Calculated properties

HSE06 gives a fluorine–titanium defect pair (F_{O}–Ti_{Zr}) in m-zirconium dioxide (charge -1, spin 1, on the O site with 3 Zr at a mean 2.09 Å, about C1 symmetry, nucleus: O with 3 Zr at 2.12 to 2.20 Å and 1 Ti at 2.29 Å, 2.29 Å from the atom with the most spin) a ¹⁷O HFC principal value Aii (lowest in magnitude) of 0.96 MHz, a principal component of A(¹⁷O) with the second-largest magnitude of 1.83 MHz, a ¹⁷O A-tensor eigenvalue of largest magnitude of 2.89 MHz and a core contribution to the ¹⁷O Fermi contact term of -0.07 MHz.
HSE06 gives a strontium–vacancy defect pair (Sr_{Hf}–V_{O}) in monoclinic hafnia (P21/c, #14) (charge +1, spin 1/2, on the O site with 3 Hf at a mean 2.08 Å, about C1 symmetry, nucleus: O with 3 Hf at 2.05 to 2.19 Å, 2.38 Å from the atom with the most spin) (remark: this charge is never the stable one) a ¹⁷O HFC principal value Aii (lowest in magnitude) of -0.03 MHz, a principal component of A(¹⁷O) with the second-largest magnitude of 0.84 MHz, a ¹⁷O A-tensor eigenvalue of largest magnitude of -114 MHz and a core contribution to the ¹⁷O Fermi contact term of 32.6 MHz.
HSE06 gives Os on Sn's site in rutile SnO2 (P42/mnm) (charge +1, spin 3/2, about D2h symmetry, nucleus: O with 3 Sn at 2.05 to 2.07 Å, 4.24 Å from the atom with the most spin, mean of 8 alike) a ¹⁷O HFC principal value Aii (lowest in magnitude) of -0.24 MHz, a principal component of A(¹⁷O) with the second-largest magnitude of -0.32 MHz, a ¹⁷O A-tensor eigenvalue of largest magnitude of -1.09 MHz and a core contribution to the ¹⁷O Fermi contact term of 0.14 MHz.
HSE06 gives Ti on Mg's site next to interstitial H in MgO (Fm-3m) (charge 0, spin 1/2, about Cs symmetry, nucleus: O with 1 H at 2.01 Å, 5 Mg at 2.01 to 2.26 Å and 1 Ti at 2.15 Å, 2.15 Å from the atom with the most spin, mean of 2 alike) a ¹⁷O HFC principal value Aii (lowest in magnitude) of -1.14 MHz, a principal component of A(¹⁷O) with the second-largest magnitude of 7.08 MHz, a ¹⁷O A-tensor eigenvalue of largest magnitude of 8.17 MHz and a core contribution to the ¹⁷O Fermi contact term of 0.34 MHz.
HSE06 gives Y on Ge's site in alpha-quartz GeO2 (P3121) (charge +2, spin 3/2, about C1 symmetry, nucleus: O with 2 Ge at 1.75 Å, 5.13 Å from the atom with the most spin) (remark: a lower, rearranged state exists; a state with opposed spins is lower; the ground state is unsure) a ¹⁷O HFC principal value Aii (lowest in magnitude) of 0.86 MHz, a principal component of A(¹⁷O) with the second-largest magnitude of 0.91 MHz, a ¹⁷O A-tensor eigenvalue of largest magnitude of -6.52 MHz and a core contribution to the ¹⁷O Fermi contact term of 2.00 MHz.
HSE06 predicts that iridium replacing zinc (Ir_{Zn}) in ZnO (zinc oxide) (charge +2, spin 1/2, about Cs symmetry, nucleus: O with 4 Zn at 1.94 to 1.98 Å, 5.05 Å from the atom with the most spin, mean of 2 alike) (remark: sensitive to the k-mesh; rough, as it's sensitive to the k-mesh) has a ¹⁷O HFC principal value Aii (lowest in magnitude) of -1.82 MHz, a principal component of A(¹⁷O) with the second-largest magnitude of -1.86 MHz, a ¹⁷O A-tensor eigenvalue of largest magnitude of -4.49 MHz and a core contribution to the ¹⁷O Fermi contact term of 0.66 MHz.
HSE06 gives a nitrogen–tungsten defect pair (N_{O}–W_{In}) in InGaZnO4 (IGZO) (P2/m, #10) (Ga and Zn ordered in rows, charge +1, spin 1/2, on the In site with 6 O at a mean 2.19 Å and the O site with 1 Ga and 3 In at a mean 2.15 Å, about Cs symmetry, nucleus: O with 1 Ga at 1.96 Å and 3 In at 2.18 to 2.22 Å, 4.09 Å from the atom with the most spin, mean of 2 alike) (remark: sensitive to the k-mesh) a ¹⁷O HFC principal value Aii (lowest in magnitude) of -6.04 MHz, a principal component of A(¹⁷O) with the second-largest magnitude of -6.15 MHz, a ¹⁷O A-tensor eigenvalue of largest magnitude of -9.67 MHz and a core contribution to the ¹⁷O Fermi contact term of 0.84 MHz.
HSE06 gives a carbon–copper defect pair (C_{O}–Cu_{i}) in alpha-aluminum oxide (R-3c, #167) (charge 0, spin 1/2, about C1 symmetry, nucleus: O with 4 Al at 1.85 to 2.10 Å and 1 Cu at 2.10 Å, 2.1 Å from the atom with the most spin) a ¹⁷O HFC principal value Aii (lowest in magnitude) of -15.3 MHz, a principal component of A(¹⁷O) with the second-largest magnitude of -15.5 MHz, a ¹⁷O A-tensor eigenvalue of largest magnitude of -33.1 MHz and a core contribution to the ¹⁷O Fermi contact term of 4.30 MHz.
HSE06 gives a tungsten–oxygen defect pair (W_{Hf}–O_{i}) in HfZrO4 (HZO) (Pc, #7) (polar orthorhombic phase, Hf and Zr in alternate (001) planes, charge -1, spin 1/2, about C1 symmetry, nucleus: O with 1 W at 1.99 Å, 1 Hf at 2.11 Å and 1 Zr at 2.16 Å, part of the defect, 1.99 Å from the atom with the most spin) a ¹⁷O HFC principal value Aii (lowest in magnitude) of 1.36 MHz, a principal component of A(¹⁷O) with the second-largest magnitude of 4.29 MHz, a ¹⁷O A-tensor eigenvalue of largest magnitude of -22.3 MHz and a core contribution to the ¹⁷O Fermi contact term of 4.99 MHz.
HSE06 gives F on O's site next to Mg on Ti's site in rutile TiO2 (P42/mnm) (charge 0, spin 1/2, about C1 symmetry, nucleus: O with 3 Ti at 1.93 to 2.00 Å, 2.71 Å from the atom with the most spin, mean of 2 alike) (remark: this charge is never the stable one) a ¹⁷O HFC principal value Aii (lowest in magnitude) of 0.16 MHz, a principal component of A(¹⁷O) with the second-largest magnitude of 0.26 MHz, a ¹⁷O A-tensor eigenvalue of largest magnitude of -11.3 MHz and a core contribution to the ¹⁷O Fermi contact term of 3.06 MHz.
HSE06 predicts that an aluminum–yttrium defect pair (Al_{Si}–Y_{Zr}) in ZrSiO4 (zirconium silicate) (I41/amd, #141) (charge -1, spin 1/2, about Cs symmetry, nucleus: O with 1 Al at 1.80 Å, 1 Zr at 2.28 Å and 1 Y at 2.30 Å, with the most spin) has a ¹⁷O HFC principal value Aii (lowest in magnitude) of 82.5 MHz, a principal component of A(¹⁷O) with the second-largest magnitude of 85.4 MHz, a ¹⁷O A-tensor eigenvalue of largest magnitude of -299 MHz and a core contribution to the ¹⁷O Fermi contact term of 107 MHz.
HSE06 predicts that iridium replacing gallium (Ir_{Ga}) in beta-gallium(III) oxide (charge +1, spin 1/2, on the Ga site with 6 O at a mean 2.00 Å, about Cs symmetry, nucleus: O with 2 Ga at 1.88 Å and 1 Ir at 1.95 Å, 1.95 Å from the atom with the most spin) has a ¹⁷O HFC principal value Aii (lowest in magnitude) of 6.73 MHz, a principal component of A(¹⁷O) with the second-largest magnitude of 7.56 MHz, a ¹⁷O A-tensor eigenvalue of largest magnitude of -59.1 MHz and a core contribution to the ¹⁷O Fermi contact term of 18.0 MHz.
HSE06 predicts that a magnesium–molybdenum defect pair (Mg_{In}–Mo_{In}) in bixbyite indium(III) oxide (charge +1, spin 1/2, on the In site with 6 O at a mean 2.18 Å and the In site with 6 O at a mean 2.19 Å, about C1 symmetry, nucleus: O with 1 Mo at 1.94 Å and 3 In at 2.29 to 2.32 Å, 1.94 Å from the atom with the most spin) has a ¹⁷O HFC principal value Aii (lowest in magnitude) of 2.81 MHz, a principal component of A(¹⁷O) with the second-largest magnitude of 4.66 MHz, a ¹⁷O A-tensor eigenvalue of largest magnitude of -18.4 MHz and a core contribution to the ¹⁷O Fermi contact term of 3.67 MHz.
HSE06 predicts that a phosphorus–titanium defect pair (P_{Si}–Ti_{Hf}) in hafnon (hafnium silicate) (charge -2, spin 1/2, about C1 symmetry, nucleus: O with 1 Si at 1.62 Å, 1 Ti at 2.05 Å and 1 Hf at 2.21 Å, 2.05 Å from the atom with the most spin) has a ¹⁷O HFC principal value Aii (lowest in magnitude) of 3.48 MHz, a principal component of A(¹⁷O) with the second-largest magnitude of 6.25 MHz, a ¹⁷O A-tensor eigenvalue of largest magnitude of 8.41 MHz and a core contribution to the ¹⁷O Fermi contact term of -0.04 MHz.
HSE06 predicts that a nitrogen–hydrogen defect pair (N_{O}–H_{i}) in bixbyite yttria (charge +1, spin 1/2, about C1 symmetry, nucleus: O with 4 Y at 2.30 to 2.34 Å, 2.72 Å from the atom with the most spin) (remark: this charge is never the stable one) has a ¹⁷O HFC principal value Aii (lowest in magnitude) of -0.72 MHz, a principal component of A(¹⁷O) with the second-largest magnitude of -0.96 MHz, a ¹⁷O A-tensor eigenvalue of largest magnitude of -59.1 MHz and a core contribution to the ¹⁷O Fermi contact term of 16.7 MHz.
HSE06 predicts that an aluminum–hydrogen defect pair (Al_{La}–H_{i}) in hexagonal lanthana (P-3m1, #164) (charge 0, spin 1/2, about C1 symmetry, nucleus: O with 4 La at 2.33 to 2.39 Å, 2.39 Å from the atom with the most spin) (remark: this charge is never the stable one; the cell is far too small for this state) has a ¹⁷O HFC principal value Aii (lowest in magnitude) of 1.67 MHz, a principal component of A(¹⁷O) with the second-largest magnitude of 1.88 MHz, a ¹⁷O A-tensor eigenvalue of largest magnitude of -10.3 MHz and a core contribution to the ¹⁷O Fermi contact term of 2.80 MHz.